DFT results

Calculations on an In atom (neighbours O at 2.07, 2.17, 2.40, 2.42 and 2.55 Å; H at 1.73 Å; nearest metal Zn at 3.21 Å; 1.73 Å from the defect) at an O vacancy holding two H (charge 0; as two H on metals; the missing O was bonded to 2 In and 2 Zn; nearest metals Zn at 1.8 Å, In at 2.2 Å, In at 2.4 Å, Zn at 2.6 Å and Ga at 3.3 Å) in amorphous In-Ga-Zn oxide (In:Ga:Zn = 1:1:2) with r²SCAN (remark: not checked against measurements; a learned potential made the glass; with the core hole its sign may differ) yield an initial-state In 1s core-level binding energy shift relative to the In average in the defect-free film of 0.27 eV and a defect-induced initial-state shift in the In 1s binding energy of the same atom of 0.17 eV. With r²SCAN, we obtain for an In atom (bonded to 6 O; 3.99 Å from the defect) at an O vacancy holding one H (charge +1; as H on metal; the missing O was bonded to 2 In and 2 Ga; nearest metals Ga at 1.9 Å, Ga at 2.2 Å, In at 2.4 Å, In at 2.4 Å and Zn at 3.5 Å) in amorphous In-Ga-Zn-O (In:Ga:Zn = 2:3:1) (remark: not checked against measurements; a learned potential made the glass; without the cell's charged background, about 0.2 eV higher per unit of positive charge; with the core hole its sign may differ) an initial-state In 1s core-level binding energy shift relative to the In average in the defect-free film of -0.03 eV and a defect-induced initial-state shift in the In 1s binding energy of the same atom of 0.14 eV. With r²SCAN, we obtain for an In atom (bonded to 5 O; to 6 O without the defect; 2.58 Å from the defect) at an O vacancy holding one H (charge +1; as H on metal; the missing O was bonded to 4 In; nearest metals In at 2.2 Å, In at 2.2 Å, In at 2.4 Å, In at 2.6 Å and In at 3.6 Å) in amorphous In-Ga-O with In:Ga = 2:1 (remark: not checked against measurements; a learned potential made the glass; without the cell's charged background, about 0.2 eV higher per unit of positive charge; with the core hole its sign may differ) an initial-state In 1s core-level binding energy shift relative to the In average in the defect-free film of 0.56 eV and a defect-induced initial-state shift in the In 1s binding energy of the same atom of 0.23 eV. Calculations on an In atom (bonded to 5 O; 2.63 Å from the defect) at two interstitial H from a split H2 (charge 0; as one H on metal and a hydroxyl; the metals nearest to either H are Zn at 1.7 Å, In at 2.1 Å, In at 2.6 Å, In at 2.8 Å and In at 2.9 Å) in amorphous In-Zn-O with In:Zn = 2:1 with r²SCAN (remark: not checked against measurements; a learned potential made the glass; with the core hole its sign may differ) yield an initial-state In 1s core-level binding energy shift relative to the In average in the defect-free film of 0.41 eV and a defect-induced initial-state shift in the In 1s binding energy of the same atom of 0.46 eV. With r²SCAN, we obtain for an In atom (bonded to 6 O; 3.85 Å from the defect) at an O vacancy with two H 4.3 Å away (charge 0; as two H on metals; the missing O was bonded to 4 In; the metals nearest to the vacant site are In at 2.2 Å, In at 2.7 Å, In at 2.7 Å, In at 2.9 Å and Zn at 3.0 Å) in amorphous In-Zn oxide (In:Zn = 1:2) (remark: not checked against measurements; a learned potential made the glass; includes a lasting rearrangement of the glass; with the core hole its sign may differ) an initial-state In 1s core-level binding energy shift relative to the In average in the defect-free film of 0.03 eV and a defect-induced initial-state shift in the In 1s binding energy of the same atom of -0.11 eV. Calculations on an In atom (bonded to 6 O; 3.44 Å from the defect) at an O vacancy holding one H (charge +1; as H on metal; the missing O was bonded to 2 In and 2 Ga; nearest metals Ga at 1.6 Å, In at 2.2 Å, In at 2.3 Å, Ga at 2.6 Å and Ga at 3.6 Å) in amorphous In-Ga oxide (In:Ga = 1:1) with r²SCAN (remark: not checked against measurements; a learned potential made the glass; without the cell's charged background, about 0.2 eV higher per unit of positive charge; with the core hole its sign may differ) yield an initial-state In 1s core-level binding energy shift relative to the In average in the defect-free film of 0.27 eV and a defect-induced initial-state shift in the In 1s binding energy of the same atom of -0.04 eV. With r²SCAN, we obtain for an In atom (bonded to 5 O; 3.66 Å from the defect) at interstitial H (charge +1; as a hydroxyl; nearest metals Zn at 2.3 Å, In at 2.4 Å, In at 2.4 Å, In at 2.6 Å and In at 3.7 Å) in amorphous In-Zn-O with In:Zn = 5:1 (remark: not checked against measurements; a learned potential made the glass; without the cell's charged background, about 0.2 eV higher per unit of positive charge; with the core hole its sign may differ) an initial-state In 1s core-level binding energy shift relative to the In average in the defect-free film of -0.09 eV and a defect-induced initial-state shift in the In 1s binding energy of the same atom of 0.06 eV. With r²SCAN, we obtain for an In atom (bonded to 6 O; 3.37 Å from the defect) at interstitial H (charge -1; as H on metal; nearest metals Zn at 1.6 Å, In at 2.0 Å, In at 2.7 Å, Ga at 3.1 Å and In at 3.4 Å) in amorphous In-Ga-Zn-O (In:Ga:Zn = 3:1:1) (remark: not checked against measurements; a learned potential made the glass; usually not the lowest form at this charge; without the cell's charged background, about 0.2 eV higher per unit of positive charge; with the core hole its sign may differ) an initial-state In 1s core-level binding energy shift relative to the In average in the defect-free film of -0.05 eV and a defect-induced initial-state shift in the In 1s binding energy of the same atom of -0.39 eV. Calculations on an In atom (bonded to 5 O; 3.57 Å from the defect) at interstitial H (charge +1; as a hydroxyl; nearest metals In at 2.5 Å, In at 2.6 Å, In at 2.6 Å, In at 2.8 Å and In at 3.1 Å) in amorphous In-Ga-Zn oxide (In:Ga:Zn = 10:1:1) with r²SCAN (remark: not checked against measurements; a learned potential made the glass; includes a lasting rearrangement of the glass; without the cell's charged background, about 0.2 eV higher per unit of positive charge; with the core hole its sign may differ) yield an initial-state In 1s core-level binding energy shift relative to the In average in the defect-free film of -0.10 eV and a defect-induced initial-state shift in the In 1s binding energy of the same atom of -0.07 eV. Calculations on an In atom (bonded to 5 O; 2.61 Å from the defect) at interstitial H (charge +1; as a hydroxyl; nearest metals Zn at 2.2 Å, In at 2.5 Å, Zn at 2.5 Å, In at 2.5 Å and In at 2.6 Å) in amorphous In-Ga-Zn-O (In:Ga:Zn = 5:1:6) with r²SCAN (remark: not checked against measurements; a learned potential made the glass; without the cell's charged background, about 0.2 eV higher per unit of positive charge; with the core hole its sign may differ) yield an initial-state In 1s core-level binding energy shift relative to the In average in the defect-free film of 0.16 eV and a defect-induced initial-state shift in the In 1s binding energy of the same atom of 0.21 eV. Calculations on an In atom (neighbours O at 2.11, 2.16, 2.16, 2.20, 2.20 and 2.24 Å; nearest metal In at 3.17 Å; 2.71 Å from the defect) at interstitial H (charge +1; as a hydroxyl; nearest metals In at 2.5 Å, In at 2.7 Å, In at 2.9 Å, In at 3.0 Å and In at 3.1 Å) in amorphous In-Ga-O with In:Ga = 3:1 with r²SCAN (remark: not checked against measurements; a learned potential made the glass; without the cell's charged background, about 0.2 eV higher per unit of positive charge; with the core hole its sign may differ) yield an initial-state In 1s core-level binding energy shift relative to the In average in the defect-free film of 0.31 eV and a defect-induced initial-state shift in the In 1s binding energy of the same atom of 0.47 eV. With r²SCAN, we obtain for an In atom (bonded to 6 O; 3.24 Å from the defect) at an O vacancy (charge +2; the missing O was bonded to 1 In and 2 Ga; nearest metals In at 1.8 Å, Ga at 2.2 Å, Ga at 2.5 Å, In at 3.2 Å and Ga at 3.5 Å) in amorphous In-Ga-Zn oxide (In:Ga:Zn = 1:4:1) (remark: not checked against measurements; a learned potential made the glass; includes a lasting rearrangement of the glass; without the cell's charged background, about 0.2 eV higher per unit of positive charge; with the core hole its sign may differ) an initial-state In 1s core-level binding energy shift relative to the In average in the defect-free film of -0.01 eV and a defect-induced initial-state shift in the In 1s binding energy of the same atom of 0.20 eV.